formula & system & theory & remark & 1σ spread of the In 3d core-level binding-energy shift over 33 sites where that atom is In [eV] \\
\hline
underdense amorphous InGaZnO$_4$ of density 4.75 g/cm³ & metal with a share of the trapped electrons at interstitial H (charge -1; with two electrons trapped on metals) & HSE06 ΔSCF on r²SCAN geometries & not checked against measurements; a learned potential made the glass; some sites may ionize in a larger cell; some sites include a lasting rearrangement of the glass; most sites are probably less stable than at charge +1 & 0.37 \\